## NH2OH + Ge(OH)2(GeH3)2 → Ge(OH)2(GeH3)(ONH2) + GeH4 (in water), undissociated molecules at 1 mol/L in pure water, no explicit solvent
ωB97M-V/C-PCM//B3LYP-D4 results
remark: checked against only a few measurements
Gibbs energy of reaction at 25 °C: -19.6 kJ/mol

## P_Ir in the outermost atomic layer of Ir(100), P relaxes off the site
rev-vdW-DF2 results
remark: this method missed its lab check on pure metals; the real surface reconstructs, unlike this one
substitution energy (P taken from gaseous PH3 minus 3/2 H2, Ir returned to solid Ir): -1.97 eV
segregation energy (from the like site 3.8 Å deep, negative if this site is favored): -3.10 eV

## gaseous HF, 10 Pa in 100 Pa of N2
unimolecular rate theory on PBE0-D3(BJ) results
remark: the same calculation in ωB97M-V missed its lab check on main-group rates
log10 of an upper bound on the total one-step unimolecular decomposition rate in s⁻¹ (100 °C): -69.4
log10 of an upper bound on the total one-step unimolecular decomposition rate in s⁻¹ (200 °C): -53.3
log10 of an upper bound on the total one-step unimolecular decomposition rate in s⁻¹ (300 °C): -42.8
log10 of an upper bound on the total one-step unimolecular decomposition rate in s⁻¹ (400 °C): -35.4

## amorphous Ga2O3, O atom (neighbours Ga at 1.83 Å (which has 4 O), Ga at 1.87 Å (5 O), Ga at 2.19 Å (5 O)), defect-free, quenched sample 3, 1 eV broadening, energy scale calibrated to ZnO's measured peak
r2SCAN with half a core hole results
remark: such values missed their lab check; a learned potential made the glass
peak energy of the O K-edge absorption (5th of 5 peaks): 546.9 eV

## OH-terminated α-cristobalite SiO2(101), 4.9 single SiOH/nm², reaction O-SiH(NMe2)2* → O-SiH(NMeCH2)* + HNMe2 (hydrogen transfer between ligands; following O-H* + SiH(NMe2)3 → O-SiH(NMe2)2* + HNMe2; the grafted Si is bonded to one O of the surface), 1.63 nm² cell
r2SCAN+rVV10 results
H-N distance at the transition state (a bond that the reaction forms): 1.14 Å
Si-C distance at the transition state (a bond that the reaction forms): 2.22 Å
C-H distance at the transition state (a bond that the reaction breaks): 1.75 Å
Si-N distance at the transition state (a bond that the reaction breaks): 1.86 Å
lower bound on the transition state's imaginary frequency: 728 cm-1

## 3C-silicon carbide in F-43m, beryllium substituting for silicon (Be_Si), in its lowest form at each charge
DD-r2SCAN results
remark: the spin is unsure; not checked against measurements
lowest principal value of the elastic dipole (positive if it expands the crystal) (charge 0): -1.3 eV
middle principal value of the elastic dipole (positive if it expands the crystal) (charge 0): -0.2 eV
highest principal value of the elastic dipole (positive if it expands the crystal) (charge 0): 2.8 eV

## the reaction Sc(Cp)* → Sc(cyclo[CCHCHCHCH])* + H* on Sc/Si-terminated ScSi(010) (axes c < a < b)
rev-vdW-DF2 results
remark: the program warned about an electronic state
C-H distance in the transition state (breaking bond): 1.70 Å
magnitude of the transition state's imaginary frequency (rigid slab): 1057 cm-1
net Bader charge on the adsorbate in the transition state: -0.46 e
zero-point correction to the forward barrier: -0.19 eV

## Zn-Si co-doped wurtzite Al0.75Sc0.25N with 2.08% Zn and 2.08% Si on the cation sites, stress-free, one quasi-random Al34Sc12SiZnN48 cell, single domain
DFT (PBEsol) results
remark: not checked against measurements
elastic constant C11: 310 GPa
elastic constant C12: 144 GPa
elastic constant C13: 127 GPa
elastic constant C33: 231 GPa
elastic constant C44: 96 GPa

## an O vacancy with added 2 F near the interface of amorphous SiO2 on amorphous InGaZnO4 (model 2), 3.2 Å into the amorphous InGaZnO4 from interface 1
HISS results
remark: one site in one model; includes a wider rearrangement of the stack; not checked against measurements
binding energy (positive if bound) relative to 2 free F atoms (charge 0 before and after): 9.86 eV
binding energy (positive if bound) relative to 2 free F atoms (Fermi level at the CBM of amorphous InGaZnO4): 9.86 eV

## amorphous In-Ga-Zn-O (In:Ga:Zn = 2:1:2), Zn atom (neighbours O at 1.90, 1.97 and 2.02 Å; nearest metal Zn at 2.73 Å; 1.57 Å from the defect) with the most spin in its sphere at an O vacancy (charge +1; the missing O was bonded to 1 In and 3 Zn; nearest metals Zn at 1.6 Å, Zn at 1.9 Å, In at 2.5 Å, Zn at 3.2 Å and Zn at 3.5 Å)
DFT (r2SCAN) results
remark: not checked against measurements; a learned potential made the glass; the isotropic part lacks core polarization; this form is never the stable one in HSE06
isotropic ⁶⁷Zn hyperfine coupling: 313 MHz
principal ⁶⁷Zn hyperfine value (smallest in size): 301 MHz
principal ⁶⁷Zn hyperfine value (middle in size): 303 MHz
principal ⁶⁷Zn hyperfine value (largest in size): 335 MHz

## bare Al(111), Ga atom (in C2H6Ga; bonded to 2 C, and to 2 Al of the surface) of reacted GaMe3 (split into C2H6Ga (on Al) and CH3 (on Al)), coverage 0.91 per nm²
PBEsol ΔSCF on r2SCAN+rVV10 geometries results
remark: not checked against measurements; other products may be lower
core-level Ga 2p3/2 binding-energy shift (relative to Ga bonded to 3 C in gaseous GaMe3, after adding the adsorbate-free surface's work function): -2.79 eV

## C2H2* → CHC* + H* on Mo(110) precovered with 10.7 O/nm², 1.12 nm² cell
RPBE//rev-vdW-DF2 results
remark: not checked against measurements; the layer rearranges into a lower form than its reference; the layer has a lower arrangement that the search missed
reaction energy (each species adsorbed separately): 0.66 eV

## aqueous [Ag(C2H4NO2)(H2O)2] complex, T-shaped, singlet, ligand bound by 1 amine N; ligand, in any protonation state: glycinate
ωB97M-V/SMD//B3LYP-D4 with 12 explicit outer waters results
total intrinsic atomic orbital charge on the outer waters: -0.11 e

## amorphous InGaZnO4 with a low mass density of 5.53 g cm⁻³, Zn atom (bonded to 4 O; 3.95 Å from the defect) at an O vacancy holding one H (charge +1; as H on metal; the missing O was bonded to 3 In and 1 Ga; nearest metals Ga at 1.9 Å, In at 2.3 Å, In at 2.4 Å, In at 2.5 Å and In at 3.0 Å)
HSE06 on r2SCAN geometries results
remark: such values missed their lab check; a learned potential made the glass
quadrupole coupling C_Q of ⁶⁷Zn: -25.2 MHz

## the reaction SiHCl2* → SiCl2* + H* on Si/Ti-terminated C54-TiSi2(131) (axes a < b < c)
r2SCAN+rVV10//rev-vdW-DF2 results
remark: the same calculation in rev-vdW-DF2 missed its lab check; the barrier may be too low, as DFT didn't follow the whole path
activation barrier from the adsorbed reactant: 0.72 eV

## perovskite SrTiO3 with 4 Ca for Sr in 8 formula units, one quasi-random cell, (001) film clamped to the lattice of SrMoO3, space group Pm, pseudocubic axes a ≤ b
r2SCAN+rVV10 results
remark: not checked against measurements; for one orientation of the dopants
lattice constant a: 3.961 Å
lattice constant b: 3.961 Å
lattice constant c: 3.784 Å
volume per formula unit: 59.36 Å³

## aqueous cleavage of the Si-O bond of SiF3-OAs(OH)2 (a cluster model of arsenic-doped oxide) by acid hydrolysis with H3O⁺, 3 further explicit waters, etchant at 1 mol/L, associative path
ωB97M-V/C-PCM//B3LYP-D4 results
remark: this method missed its lab check; in ωB97M-V/SMD it lies below a neighboring minimum, so is no barrier from that side; probably too high, as the hydronium must stay beside the bond
Gibbs energy of the third transition state relative to the separated reactants (H transfer, 25 °C): 65.0 kJ/mol

## the gas-phase ion-pair formation e⁻ + CoCp(CO)(PH3) → CoCp(CO)⁻ + PH3⁺ + e⁻
PBE0-D3(BJ)//ωB97X-D3(BJ) results
remark: not checked against measurements; the double hybrid and the other functionals disagree
thermochemical threshold energy at 0 K: 9.73 eV

## single Cu adatom on one layer of pseudomorphic Ir on Rh(111)
RPBE results
remark: the same calculation in r2SCAN+rVV10 missed its lab check on metal adatoms; the added element's arrangement is assumed
adsorption energy from the free atom (negative if bound): -2.760 eV

## Al3Sc in Pm-3m, Mg migration by the vacancy mechanism, on Al's site, paired with a vacancy of Al
optB86b-vdW on r2SCAN geometries results
remark: not checked against measurements; activation energies built on it missed their lab check
migration barrier (in all three dimensions): 0.94 eV
top of the highest hop in which the guest moves (above the lowest guest-vacancy pair): 0.67 eV

## aqueous C2F3O2⁻ ion, singlet; ligand, in any protonation state: trifluoroacetate
ωB97M-V/SMD//B3LYP-D4 with no outer waters results
intrinsic atomic orbital charge on the most negative donor atom: -0.73 e

## reactant complex of the gas-phase reaction Hf(CH3O)3Cp + SiH3OH → Hf(OSiH3)(CH3O)3 + CpH, singlet; second reactant: a molecular model of a lone silanol, in its smallest model; surface modeled: silica
ωB97X-D3(BJ) results
Hf-C distance (bond that the reaction breaks): 2.50 Å
Hf-C Mayer bond order (bond that the reaction breaks): 1.67
H-O distance (bond that the reaction breaks): 0.96 Å
H-O Mayer bond order (bond that the reaction breaks): 0.93
Hf-O distance (bond that the reaction forms): 2.23 Å
Hf-O Mayer bond order (bond that the reaction forms): 0.39

## KNbO3 in its perovskite form, (001) film at -1% biaxial strain, space group Cm
r2SCAN+rVV10 results
remark: not checked against measurements; functionals give different space groups
share of O in the valence band edge: 1
share of Nb in the conduction band edge: 0.90
share of O in the conduction band edge: 0.09

## a-Al2O3 slab with 7.2 surface OH per nm², reaction O-H* + MoOCl4 → O-MoOCl3* + HCl at a full inhibitor layer of acetylacetone (enol) (bound by Hacac + OH* → C5H7O2* + H2O; 3.6 per nm²), 1.11 nm² cell
rev-vdW-DF2//r2SCAN+rVV10 results
remark: not checked against measurements; from a constrained structure, not a true saddle; one patch of a glass that a learned potential made; the slab has a lower form
transition-state energy (relative to the separated reactants): 1.31 eV
shift of the transition-state energy by the inhibitor (inhibited less uninhibited surface, each at its best site): 2.30 eV

## amorphous In-Ga-Zn-O (In:Ga:Zn = 2:2:1), O atom (neighbours Ga at 1.87 Å (which has 4 O), Ga at 1.95 Å (5 O), In at 2.16 Å (5 O), Zn at 2.24 Å (6 O)), defect-free, quenched sample 3
r2SCAN ΔSCF results
remark: not checked against measurements; a learned potential made the glass
core-level O 1s binding-energy shift (relative to its element's mean in the defect-free film): 0.58 eV

## cubic indium oxide, sulfur substituting for oxygen (S_O), net spin 0 μB at charge +2 and 1 μB at charge +1
hybrid DFT (HSE06) results
remark: one charge is never the lowest (negative U)
mass-weighted displacement ΔQ between the charge states (+2/+1): 5.06 amu^½ Å
largest displacement of an atom between the charge states (+2/+1): 0.44 Å

## H2 adsorbed on Ru/Si-terminated CsCl-type RuSi(110)
r2SCAN+rVV10//rev-vdW-DF2 results
remark: the same calculation in rev-vdW-DF2 missed its lab check on binding energies
harmonic free energy of adsorption at 10 Pa (200 °C): 0.50 eV
harmonic free energy of adsorption at 10 Pa (300 °C): 0.70 eV
harmonic free energy of adsorption at 10 Pa (400 °C): 0.90 eV

## Sr-Si co-doped wurtzite GaN with 4.17% Sr and 4.17% Si on the cation sites, stress-free, one quasi-random Ga44Sr2Si2N48 cell
hybrid DFT (HSE06) results
remark: not checked against measurements
static permittivity perpendicular to c (at fixed strain): 9.60
static permittivity along c (at fixed strain): 10.66

## polar orthorhombic HfO2(001) thin film (space group Pca2_1) with silicon-terminated CoSi2(001) top and bottom electrodes shorted together, 8 cation planes thick, fluorite-type CoSi2 strained to fit the film, abrupt single-domain model, polarization counted from cubic fluorite
r2SCAN+rVV10 results
remark: the same calculation in HSE06 missed its lab check; the electrode is strained by up to 5.6%
electron barrier (interface that the polarization points away from): 1.88 eV
electron barrier (interface that the polarization points toward): 1.78 eV
hole barrier (interface that the polarization points away from): 3.06 eV
hole barrier (interface that the polarization points toward): 3.16 eV

## one F atom replacing one O atom in amorphous Ga-Zn oxide (Ga:Zn atomic ratio 1:2), at an O site originally bonded to Ga at 1.83 Å, Ga at 1.85 Å, Zn at 1.99 Å
hybrid DFT (HSE06) results
remark: a learned potential made the glass; not checked against measurements; one site in one model
reaction energy of filling the O vacancy (negative if favourable) (from ½F2, charge 0 when empty and +1 when filled, Fermi level at the conduction band minimum): -3.82 eV
reaction energy of filling the O vacancy (negative if favourable) (from ½F2, charge +2 when empty and +1 when filled, Fermi level at the conduction band minimum): -5.41 eV

## the product complex of the gas-phase ligand exchange Pt(MeCp)(CH3)3 + BH3 → PtH(MeCp)(CH3)2 + BH2CH3, singlet
ωB97M-V//ωB97X-D3(BJ) results
remark: not checked against measurements
enthalpy at 298 K relative to the separated reactants: -86.5 kJ/mol

## *SiCl3CH3 → *CH3 + *SiCl3 on the Si-terminated (10-12) facet of TaSi2
rev-vdW-DF2 results
remark: this method missed its lab check
activation barrier from the adsorbed reactant: 1.60 eV
energy of the transition state relative to the gas-phase reactant: 1.16 eV